Tl3OI [P63/mmc] by hybrid DFT (HSE06) → computed bandgap energy 1.79 eV